Relaxed structures from a DFT study of Sc at the Σ17 (530)[001] symmetric tilt grain boundary in bcc Mo

They can include metastable forms and reference structures, such as a clean host or a free molecule. Learned potentials proposed many of the starting structures, and made any amorphous part.

A periodic cell (143 Mo and 1 Sc atoms), relaxed in r2SCAN with the first 24 atoms held:
144
Lattice="9.4523 0 0 4.7262 9.186 0 0 0 26.3686" pbc="T T T"
Mo 3.284 4.9 0.523
Mo 6.435 4.9 0.523
Mo 9.585 4.9 0.523
Mo 4.811 7.105 0.649
Mo 7.962 7.105 0.649
Mo 11.112 7.105 0.649
Mo 2.116 0.154 1.606
Mo 5.267 0.154 1.606
Mo 8.418 0.154 1.606
Mo 3.649 2.293 1.946
Mo 6.8 2.293 1.946
Mo 9.951 2.293 1.946
Mo 6.012 6.886 24.422
Mo 9.163 6.886 24.422
Mo 12.314 6.886 24.422
Mo 4.479 4.747 24.763
Mo 7.63 4.747 24.763
Mo 10.781 4.747 24.763
Mo 2.448 2.512 25.72
Mo 5.598 2.512 25.72
Mo 8.749 2.512 25.72
Mo 0.921 0.307 25.845
Mo 4.072 0.307 25.845
Mo 7.223 0.307 25.845
Mo 5.047 4.447 2.573
Mo 8.198 4.45 2.579
Mo 11.349 4.45 2.579
Mo 3.481 6.645 3.038
Mo 6.629 6.645 3.037
Mo 9.781 6.646 3.04
Mo 5.146 8.769 3.642
Mo 8.297 8.766 3.643
Mo 11.448 8.765 3.643
Mo 1.993 1.782 4.173
Mo 5.144 1.784 4.173
Mo 8.295 1.781 4.171
Mo 3.542 3.931 4.698
Mo 6.694 3.932 4.7
Mo 9.844 3.927 4.694
Mo 5.115 6.092 5.224
Mo 8.267 6.091 5.232
Mo 11.415 6.092 5.233
Mo 6.7 8.242 5.787
Mo 9.85 8.249 5.787
Mo 13.001 8.245 5.786
Mo 3.55 1.231 6.309
Mo 6.702 1.231 6.31
Mo 9.852 1.231 6.315
Mo 1.964 3.387 6.859
Mo 5.117 3.393 6.868
Mo 8.269 3.385 6.859
Mo 3.54 5.554 7.395
Mo 6.699 5.552 7.398
Mo 9.846 5.552 7.384
Mo 5.128 7.707 7.945
Mo 8.278 7.722 7.94
Mo 11.429 7.72 7.94
Mo 1.975 0.687 8.471
Mo 5.125 0.696 8.479
Mo 8.277 0.691 8.473
Mo 3.527 2.842 9.005
Mo 6.675 2.84 9.005
Mo 9.827 2.851 9.031
Mo 5.104 5.03 9.544
Mo 8.232 5.033 9.505
Mo 11.418 5.037 9.513
Mo 6.746 7.162 10.122
Mo 9.903 7.166 10.12
Mo 13.057 7.165 10.123
Mo 0.465 0.161 10.6
Mo 3.611 0.184 10.587
Mo 6.768 0.184 10.587
Mo 1.909 2.271 11.231
Mo 5.018 2.315 11.245
Mo 8.149 2.275 11.246
Mo 3.405 4.47 11.594
Mo 6.561 4.466 11.595
Sc 9.712 4.499 11.653
Mo 11.689 6.739 12.444
Mo 5.361 6.684 12.481
Mo 8.438 6.782 12.465
Mo 6.954 8.862 12.667
Mo 10.105 8.889 12.654
Mo 13.261 8.868 12.671
Mo 4.628 4.261 13.715
Mo 6.209 2.078 13.841
Mo 9.355 2.088 13.828
Mo 11.018 4.245 13.766
Mo 7.706 4.281 13.756
Mo 3.058 2.075 13.855
Mo 5.741 9.024 14.794
Mo 8.9 9.017 14.791
Mo 12.042 9.01 14.793
Mo 4.213 6.86 15.126
Mo 7.363 6.883 15.135
Mo 10.505 6.858 15.08
Mo 2.829 4.7 15.796
Mo 5.968 4.723 15.793
Mo 9.129 4.709 15.78
Mo 4.394 2.521 16.242
Mo 7.539 2.519 16.243
Mo 10.686 2.519 16.248
Mo 2.719 0.406 16.837
Mo 5.871 0.397 16.833
Mo 9.019 0.404 16.835
Mo 5.876 7.396 17.362
Mo 9.028 7.39 17.355
Mo 12.177 7.384 17.354
Mo 7.492 5.249 17.889
Mo 10.636 5.249 17.884
Mo 4.346 5.252 17.908
Mo 2.762 3.083 18.434
Mo 5.915 3.08 18.43
Mo 9.063 3.082 18.43
Mo 1.177 0.929 18.981
Mo 4.328 0.928 18.98
Mo 7.478 0.928 18.979
Mo 4.326 7.957 19.504
Mo 7.478 7.954 19.502
Mo 10.628 7.952 19.501
Mo 5.908 5.795 20.057
Mo 9.06 5.797 20.058
Mo 12.21 5.797 20.059
Mo 4.334 3.628 20.59
Mo 7.485 3.631 20.584
Mo 10.636 3.631 20.583
Mo 2.75 1.477 21.138
Mo 5.9 1.478 21.137
Mo 9.052 1.478 21.138
Mo 5.903 8.502 21.673
Mo 9.054 8.503 21.673
Mo 12.204 8.503 21.672
Mo 4.358 6.36 22.195
Mo 7.509 6.36 22.197
Mo 10.66 6.359 22.196
Mo 2.786 4.16 22.726
Mo 5.937 4.16 22.725
Mo 9.088 4.16 22.727
Mo 1.121 2.041 23.333
Mo 4.273 2.04 23.335
Mo 7.423 2.041 23.333
Mo 7.415 9.032 23.789
Mo 10.566 9.033 23.789
Mo 13.717 9.032 23.789

A slab (143 Mo and 1 Sc atoms), relaxed in r2SCAN with the first 24 atoms held:
144
Lattice="9.4523 0 0 4.7262 9.186 0 0 0 38.2" pbc="T T F"
Mo 6.023 6.921 17.161
Mo 9.173 6.921 17.161
Mo 12.324 6.921 17.161
Mo 4.504 4.785 17.497
Mo 7.655 4.785 17.497
Mo 10.805 4.785 17.497
Mo 2.467 2.535 18.453
Mo 5.617 2.535 18.453
Mo 8.768 2.535 18.453
Mo 0.922 0.34 18.576
Mo 4.073 0.34 18.576
Mo 7.224 0.34 18.576
Mo 3.309 4.919 19.626
Mo 6.46 4.919 19.626
Mo 9.611 4.919 19.626
Mo 4.865 7.111 19.786
Mo 8.016 7.111 19.786
Mo 11.166 7.111 19.786
Mo 2.136 0.156 20.697
Mo 5.287 0.156 20.697
Mo 8.438 0.156 20.697
Mo 3.657 2.296 21.05
Mo 6.808 2.296 21.05
Mo 9.958 2.296 21.05
Mo 4.354 4.058 6.492
Mo 7.505 4.058 6.492
Mo 10.656 4.058 6.492
Mo 2.774 2.1 6.912
Mo 5.924 2.1 6.912
Mo 9.075 2.1 6.912
Mo 5.923 9.107 7.471
Mo 9.073 9.107 7.471
Mo 12.224 9.107 7.471
Mo 4.346 6.979 7.934
Mo 7.496 6.979 7.934
Mo 10.647 6.979 7.934
Mo 2.773 4.778 8.416
Mo 5.923 4.778 8.415
Mo 9.074 4.778 8.415
Mo 4.349 2.586 9.036
Mo 7.5 2.585 9.036
Mo 10.651 2.585 9.036
Mo 2.77 0.433 9.54
Mo 5.921 0.432 9.54
Mo 9.072 0.433 9.54
Mo 5.922 7.447 10.055
Mo 9.073 7.447 10.055
Mo 12.224 7.447 10.055
Mo 4.351 5.301 10.603
Mo 7.501 5.301 10.603
Mo 10.652 5.301 10.603
Mo 2.771 3.144 11.171
Mo 5.922 3.144 11.171
Mo 9.073 3.144 11.171
Mo 1.195 0.974 11.714
Mo 4.346 0.974 11.714
Mo 7.497 0.974 11.714
Mo 4.346 8.009 12.229
Mo 7.497 8.009 12.23
Mo 10.648 8.009 12.229
Mo 5.926 5.856 12.776
Mo 9.077 5.856 12.776
Mo 12.227 5.856 12.777
Mo 4.349 3.685 13.319
Mo 7.499 3.685 13.319
Mo 10.65 3.685 13.319
Mo 2.766 1.529 13.872
Mo 5.917 1.529 13.872
Mo 9.067 1.529 13.872
Mo 5.919 8.548 14.403
Mo 9.07 8.548 14.402
Mo 12.221 8.548 14.402
Mo 4.373 6.406 14.928
Mo 7.524 6.406 14.927
Mo 10.674 6.406 14.927
Mo 2.801 4.208 15.452
Mo 5.952 4.208 15.452
Mo 9.103 4.208 15.452
Mo 1.131 2.083 16.062
Mo 4.282 2.083 16.062
Mo 7.433 2.083 16.062
Mo 7.426 9.074 16.515
Mo 10.576 9.075 16.516
Mo 13.727 9.075 16.515
Mo 5.073 4.439 21.679
Mo 8.224 4.44 21.68
Mo 11.374 4.441 21.68
Mo 9.804 6.64 22.144
Mo 3.502 6.64 22.151
Mo 6.654 6.641 22.15
Mo 5.164 8.763 22.739
Mo 8.314 8.766 22.746
Mo 11.465 8.767 22.746
Mo 2.01 1.772 23.276
Mo 5.161 1.773 23.28
Mo 8.313 1.773 23.278
Mo 3.56 3.916 23.797
Mo 6.712 3.916 23.798
Mo 9.861 3.922 23.798
Mo 5.132 6.083 24.328
Mo 8.284 6.082 24.329
Mo 11.433 6.083 24.33
Mo 6.716 8.242 24.892
Mo 9.865 8.236 24.884
Mo 13.013 8.242 24.892
Mo 3.567 1.223 25.429
Mo 6.715 1.224 25.429
Mo 9.867 1.227 25.419
Mo 1.986 3.371 25.972
Mo 5.136 3.379 25.971
Mo 8.287 3.372 25.976
Mo 3.561 5.529 26.484
Mo 6.712 5.528 26.483
Mo 9.862 5.536 26.504
Mo 5.136 7.698 27.03
Mo 8.293 7.691 27.034
Mo 11.434 7.694 27.035
Mo 1.988 0.664 27.613
Mo 5.139 0.662 27.583
Mo 8.289 0.662 27.613
Mo 3.558 2.829 28.143
Mo 6.713 2.83 28.143
Mo 9.864 2.816 28.147
Mo 5.134 4.996 28.655
Mo 8.291 4.987 28.656
Mo 11.432 4.987 28.654
Mo 6.717 7.13 29.164
Mo 13.014 7.131 29.163
Mo 9.865 7.181 29.241
Mo 0.411 0.147 29.785
Mo 3.552 0.151 29.759
Mo 6.723 0.154 29.763
Mo 5.138 2.31 30.221
Mo 1.98 2.365 30.27
Mo 8.294 2.362 30.272
Mo 9.86 4.442 30.748
Mo 3.564 4.492 30.74
Mo 6.712 4.496 30.741
Mo 5.138 6.645 31.283
Mo 8.261 6.596 31.275
Mo 11.469 6.598 31.266
Mo 6.738 8.578 31.696
Mo 12.996 8.594 31.693
Sc 9.863 8.864 32.072

A slab (144 Mo and 1 Sc atoms), relaxed in r2SCAN with the first 24 atoms held:
145
Lattice="9.4523 0 0 4.7262 9.186 0 0 0 38.2" pbc="T T F"
Mo 6.023 6.921 17.161
Mo 9.173 6.921 17.161
Mo 12.324 6.921 17.161
Mo 4.504 4.785 17.497
Mo 7.655 4.785 17.497
Mo 10.805 4.785 17.497
Mo 2.467 2.535 18.453
Mo 5.617 2.535 18.453
Mo 8.768 2.535 18.453
Mo 0.922 0.34 18.576
Mo 4.073 0.34 18.576
Mo 7.224 0.34 18.576
Mo 3.309 4.919 19.626
Mo 6.46 4.919 19.626
Mo 9.611 4.919 19.626
Mo 4.865 7.111 19.786
Mo 8.016 7.111 19.786
Mo 11.166 7.111 19.786
Mo 2.136 0.156 20.697
Mo 5.287 0.156 20.697
Mo 8.438 0.156 20.697
Mo 3.657 2.296 21.05
Mo 6.808 2.296 21.05
Mo 9.958 2.296 21.05
Mo 4.354 4.059 6.493
Mo 7.505 4.057 6.492
Mo 10.655 4.057 6.492
Mo 2.773 2.1 6.912
Mo 5.924 2.1 6.913
Mo 9.075 2.1 6.912
Mo 5.922 9.107 7.471
Mo 9.073 9.107 7.471
Mo 12.224 9.107 7.471
Mo 4.345 6.978 7.934
Mo 7.496 6.978 7.934
Mo 10.647 6.978 7.934
Mo 2.772 4.778 8.416
Mo 5.923 4.778 8.416
Mo 9.074 4.778 8.416
Mo 4.349 2.585 9.036
Mo 7.499 2.585 9.036
Mo 10.65 2.585 9.036
Mo 2.77 0.432 9.54
Mo 5.921 0.432 9.54
Mo 9.071 0.432 9.54
Mo 5.922 7.447 10.055
Mo 9.073 7.447 10.055
Mo 12.224 7.447 10.055
Mo 4.35 5.301 10.603
Mo 7.501 5.301 10.603
Mo 10.652 5.301 10.603
Mo 2.771 3.144 11.171
Mo 5.922 3.144 11.171
Mo 9.072 3.144 11.171
Mo 1.195 0.974 11.714
Mo 4.346 0.974 11.714
Mo 7.497 0.974 11.714
Mo 4.346 8.009 12.229
Mo 7.497 8.009 12.229
Mo 10.648 8.009 12.229
Mo 5.926 5.856 12.777
Mo 9.076 5.856 12.776
Mo 12.227 5.856 12.777
Mo 4.348 3.685 13.319
Mo 7.499 3.685 13.319
Mo 10.65 3.685 13.319
Mo 2.766 1.529 13.872
Mo 5.916 1.529 13.872
Mo 9.067 1.529 13.872
Mo 5.919 8.548 14.402
Mo 9.069 8.548 14.402
Mo 12.22 8.548 14.402
Mo 4.373 6.406 14.927
Mo 7.523 6.406 14.927
Mo 10.674 6.406 14.927
Mo 2.802 4.208 15.452
Mo 5.953 4.208 15.453
Mo 9.103 4.208 15.452
Mo 1.131 2.083 16.062
Mo 4.282 2.083 16.061
Mo 7.433 2.083 16.062
Mo 7.426 9.075 16.515
Mo 10.577 9.074 16.515
Mo 13.728 9.075 16.515
Mo 5.073 4.443 21.68
Mo 8.223 4.442 21.681
Mo 11.376 4.442 21.681
Mo 3.504 6.64 22.146
Mo 6.654 6.64 22.147
Mo 9.805 6.64 22.148
Mo 5.166 8.766 22.746
Mo 8.316 8.766 22.745
Mo 11.467 8.765 22.745
Mo 2.011 1.774 23.277
Mo 5.163 1.777 23.275
Mo 8.313 1.774 23.277
Mo 3.559 3.92 23.8
Mo 6.713 3.92 23.8
Mo 9.862 3.918 23.801
Mo 5.134 6.084 24.33
Mo 8.285 6.084 24.331
Mo 11.435 6.084 24.331
Mo 6.716 8.238 24.885
Mo 9.867 8.239 24.882
Mo 13.017 8.238 24.885
Mo 3.567 1.226 25.426
Mo 6.718 1.226 25.425
Mo 9.869 1.223 25.426
Mo 1.988 3.382 25.973
Mo 5.139 3.383 25.976
Mo 8.289 3.382 25.972
Mo 3.56 5.528 26.497
Mo 6.713 5.529 26.498
Mo 9.863 5.529 26.488
Mo 5.137 7.698 27.039
Mo 8.287 7.7 27.034
Mo 11.441 7.7 27.034
Mo 1.992 0.67 27.591
Mo 5.142 0.668 27.588
Mo 8.29 0.67 27.59
Mo 3.566 2.816 28.149
Mo 6.711 2.814 28.148
Mo 9.865 2.822 28.134
Mo 5.136 4.997 28.681
Mo 8.28 4.993 28.667
Mo 11.444 4.995 28.667
Mo 6.718 7.147 29.179
Mo 9.866 7.136 29.161
Mo 13.013 7.147 29.178
Mo 0.414 0.146 29.791
Mo 3.568 0.139 29.774
Mo 6.711 0.138 29.774
Mo 5.137 2.349 30.249
Mo 2.021 2.321 30.269
Mo 8.252 2.321 30.272
Mo 3.555 4.501 30.748
Mo 6.72 4.5 30.748
Mo 9.864 4.484 30.767
Mo 8.314 6.641 31.295
Mo 11.419 6.644 31.298
Mo 5.142 6.662 31.3
Mo 9.867 8.597 31.723
Mo 6.716 8.671 31.73
Mo 13.02 8.668 31.73
Sc 9.86 1.864 32.469

A slab (143 Mo and 1 Sc atoms), relaxed in r2SCAN with the first 24 atoms held:
144
Lattice="9.4523 0 0 4.7262 9.186 0 0 0 38.2" pbc="T T F"
Mo 6.023 6.921 17.161
Mo 9.173 6.921 17.161
Mo 12.324 6.921 17.161
Mo 4.504 4.785 17.497
Mo 7.655 4.785 17.497
Mo 10.805 4.785 17.497
Mo 2.467 2.535 18.453
Mo 5.617 2.535 18.453
Mo 8.768 2.535 18.453
Mo 0.922 0.34 18.576
Mo 4.073 0.34 18.576
Mo 7.224 0.34 18.576
Mo 3.309 4.919 19.626
Mo 6.46 4.919 19.626
Mo 9.611 4.919 19.626
Mo 4.865 7.111 19.786
Mo 8.016 7.111 19.786
Mo 11.166 7.111 19.786
Mo 2.136 0.156 20.697
Mo 5.287 0.156 20.697
Mo 8.438 0.156 20.697
Mo 3.657 2.296 21.05
Mo 6.808 2.296 21.05
Mo 9.958 2.296 21.05
Mo 4.354 4.057 6.492
Mo 7.505 4.057 6.492
Mo 10.656 4.057 6.492
Mo 2.774 2.1 6.912
Mo 5.924 2.1 6.912
Mo 9.075 2.1 6.912
Mo 5.923 9.107 7.471
Mo 9.073 9.107 7.471
Mo 12.224 9.107 7.471
Mo 4.345 6.978 7.934
Mo 7.496 6.978 7.934
Mo 10.647 6.978 7.934
Mo 2.773 4.778 8.416
Mo 5.923 4.778 8.416
Mo 9.074 4.777 8.416
Mo 4.349 2.585 9.036
Mo 7.499 2.585 9.036
Mo 10.65 2.585 9.036
Mo 2.77 0.432 9.54
Mo 5.921 0.432 9.54
Mo 9.071 0.432 9.54
Mo 5.922 7.447 10.055
Mo 9.073 7.447 10.055
Mo 12.224 7.447 10.055
Mo 4.351 5.301 10.603
Mo 7.501 5.301 10.603
Mo 10.652 5.301 10.603
Mo 2.771 3.144 11.171
Mo 5.922 3.144 11.171
Mo 9.072 3.144 11.171
Mo 1.195 0.974 11.714
Mo 4.346 0.974 11.714
Mo 7.497 0.974 11.714
Mo 4.346 8.009 12.229
Mo 7.497 8.009 12.23
Mo 10.648 8.009 12.229
Mo 5.926 5.856 12.777
Mo 9.077 5.856 12.777
Mo 12.227 5.856 12.777
Mo 4.348 3.685 13.319
Mo 7.499 3.685 13.319
Mo 10.65 3.685 13.319
Mo 2.765 1.529 13.871
Mo 5.916 1.529 13.872
Mo 9.067 1.529 13.872
Mo 5.919 8.548 14.402
Mo 9.07 8.548 14.402
Mo 12.22 8.548 14.403
Mo 4.373 6.406 14.927
Mo 7.523 6.406 14.927
Mo 10.675 6.406 14.927
Mo 2.802 4.208 15.453
Mo 5.953 4.208 15.453
Mo 9.104 4.209 15.453
Mo 1.131 2.083 16.062
Mo 4.282 2.083 16.062
Mo 7.433 2.083 16.062
Mo 7.426 9.075 16.515
Mo 10.577 9.075 16.516
Mo 13.727 9.075 16.515
Mo 5.072 4.44 21.674
Mo 8.224 4.442 21.681
Mo 11.374 4.443 21.681
Mo 3.502 6.64 22.146
Mo 6.651 6.639 22.147
Mo 9.802 6.639 22.151
Mo 5.163 8.771 22.745
Mo 8.314 8.764 22.745
Mo 11.464 8.765 22.745
Mo 2.012 1.776 23.277
Mo 5.163 1.776 23.273
Mo 8.313 1.774 23.278
Mo 3.56 3.922 23.805
Mo 6.713 3.921 23.805
Mo 9.863 3.917 23.801
Mo 5.135 6.085 24.321
Mo 8.286 6.083 24.337
Mo 11.433 6.083 24.337
Mo 6.715 8.233 24.882
Mo 9.866 8.239 24.885
Mo 13.015 8.233 24.882
Mo 3.567 1.228 25.419
Mo 6.717 1.228 25.421
Mo 9.868 1.23 25.432
Mo 1.98 3.381 25.976
Mo 5.138 3.385 25.971
Mo 8.293 3.382 25.977
Mo 3.557 5.529 26.5
Mo 6.713 5.529 26.5
Mo 9.862 5.523 26.491
Mo 5.137 7.699 27.026
Mo 8.291 7.703 27.033
Mo 11.438 7.703 27.034
Mo 1.992 0.67 27.57
Mo 5.14 0.671 27.588
Mo 8.289 0.67 27.567
Mo 3.56 2.825 28.137
Mo 6.717 2.825 28.137
Mo 9.865 2.846 28.194
Mo 5.137 4.996 28.668
Mo 8.283 4.99 28.678
Mo 11.443 4.991 28.678
Mo 9.866 7.103 29.19
Mo 6.712 7.158 29.163
Mo 13.02 7.159 29.162
Mo 0.412 0.144 29.756
Mo 3.58 0.167 29.757
Mo 6.694 0.169 29.759
Mo 2.076 2.259 30.231
Mo 8.196 2.255 30.236
Mo 5.135 2.365 30.259
Mo 3.551 4.5 30.733
Mo 6.722 4.495 30.732
Sc 9.863 4.39 31.139
Mo 5.136 6.665 31.289
Mo 8.228 6.747 31.3
Mo 11.494 6.748 31.303
Mo 6.687 8.65 31.71
Mo 9.868 8.665 31.704
Mo 13.046 8.652 31.708

A slab (143 Mo and 1 Sc atoms), relaxed in r2SCAN with the first 24 atoms held:
144
Lattice="9.4523 0 0 4.7262 9.186 0 0 0 38.2" pbc="T T F"
Mo 6.023 6.921 17.161
Mo 9.173 6.921 17.161
Mo 12.324 6.921 17.161
Mo 4.504 4.785 17.497
Mo 7.655 4.785 17.497
Mo 10.805 4.785 17.497
Mo 2.467 2.535 18.453
Mo 5.617 2.535 18.453
Mo 8.768 2.535 18.453
Mo 0.922 0.34 18.576
Mo 4.073 0.34 18.576
Mo 7.224 0.34 18.576
Mo 3.309 4.919 19.626
Mo 6.46 4.919 19.626
Mo 9.611 4.919 19.626
Mo 4.865 7.111 19.786
Mo 8.016 7.111 19.786
Mo 11.166 7.111 19.786
Mo 2.136 0.156 20.697
Mo 5.287 0.156 20.697
Mo 8.438 0.156 20.697
Mo 3.657 2.296 21.05
Mo 6.808 2.296 21.05
Mo 9.958 2.296 21.05
Mo 4.354 4.057 6.492
Mo 7.505 4.058 6.492
Mo 10.655 4.058 6.492
Mo 2.773 2.1 6.912
Mo 5.924 2.1 6.912
Mo 9.075 2.101 6.912
Mo 5.922 9.107 7.471
Mo 9.073 9.107 7.471
Mo 12.224 9.107 7.471
Mo 4.345 6.978 7.934
Mo 7.496 6.979 7.934
Mo 10.647 6.979 7.934
Mo 2.772 4.778 8.416
Mo 5.923 4.778 8.416
Mo 9.074 4.778 8.416
Mo 4.348 2.585 9.036
Mo 7.499 2.585 9.036
Mo 10.65 2.586 9.037
Mo 2.77 0.432 9.54
Mo 5.921 0.432 9.54
Mo 9.071 0.432 9.54
Mo 5.922 7.447 10.055
Mo 9.073 7.447 10.055
Mo 12.224 7.447 10.055
Mo 4.35 5.301 10.603
Mo 7.501 5.301 10.603
Mo 10.652 5.301 10.603
Mo 2.771 3.144 11.171
Mo 5.922 3.144 11.171
Mo 9.072 3.144 11.171
Mo 1.195 0.974 11.714
Mo 4.346 0.974 11.714
Mo 7.497 0.974 11.714
Mo 4.346 8.009 12.229
Mo 7.497 8.009 12.23
Mo 10.647 8.009 12.229
Mo 5.926 5.856 12.777
Mo 9.076 5.856 12.777
Mo 12.227 5.856 12.777
Mo 4.348 3.685 13.319
Mo 7.499 3.685 13.319
Mo 10.65 3.685 13.319
Mo 2.766 1.529 13.872
Mo 5.916 1.529 13.872
Mo 9.067 1.529 13.872
Mo 5.919 8.548 14.403
Mo 9.069 8.548 14.402
Mo 12.22 8.548 14.403
Mo 4.373 6.406 14.927
Mo 7.523 6.406 14.927
Mo 10.674 6.406 14.927
Mo 2.802 4.208 15.453
Mo 5.952 4.208 15.452
Mo 9.103 4.208 15.453
Mo 1.131 2.083 16.062
Mo 4.282 2.083 16.062
Mo 7.433 2.083 16.062
Mo 7.426 9.075 16.515
Mo 10.577 9.074 16.516
Mo 13.727 9.074 16.515
Mo 5.074 4.446 21.682
Mo 8.225 4.446 21.679
Mo 11.375 4.445 21.682
Mo 3.503 6.639 22.141
Mo 9.806 6.641 22.15
Mo 6.654 6.641 22.15
Mo 5.165 8.767 22.747
Mo 8.316 8.767 22.747
Mo 11.468 8.766 22.746
Mo 2.014 1.775 23.275
Mo 5.163 1.775 23.273
Mo 8.315 1.781 23.273
Mo 3.563 3.92 23.8
Mo 6.714 3.919 23.801
Mo 9.864 3.92 23.801
Mo 5.137 6.087 24.337
Mo 8.286 6.087 24.333
Mo 11.436 6.087 24.337
Mo 6.72 8.239 24.891
Mo 9.864 8.24 24.891
Mo 13.017 8.239 24.868
Mo 3.567 1.226 25.422
Mo 6.719 1.222 25.424
Mo 9.867 1.222 25.424
Mo 1.986 3.381 25.97
Mo 5.141 3.381 25.969
Mo 8.289 3.394 25.98
Mo 3.564 5.533 26.489
Mo 6.718 5.535 26.498
Mo 9.859 5.535 26.497
Mo 5.146 7.693 27.041
Mo 8.29 7.699 27.044
Mo 11.435 7.694 27.042
Mo 1.998 0.681 27.584
Mo 5.142 0.683 27.586
Mo 8.294 0.673 27.554
Mo 3.564 2.822 28.147
Mo 6.731 2.829 28.136
Mo 9.852 2.829 28.134
Mo 5.14 4.982 28.663
Mo 8.289 5.018 28.712
Mo 11.437 4.982 28.663
Mo 13.017 7.128 29.166
Mo 6.706 7.152 29.191
Mo 9.881 7.154 29.191
Mo 0.398 0.16 29.736
Mo 6.735 0.166 29.741
Mo 3.568 0.109 29.807
Mo 2.006 2.349 30.275
Mo 5.124 2.353 30.279
Mo 8.294 2.384 30.276
Mo 6.652 4.403 30.743
Mo 9.932 4.403 30.741
Mo 3.564 4.501 30.757
Mo 5.133 6.659 31.256
Mo 11.449 6.667 31.258
Sc 8.289 6.607 31.632
Mo 6.556 8.961 31.641
Mo 10.025 8.957 31.64
Mo 13.024 8.553 31.732
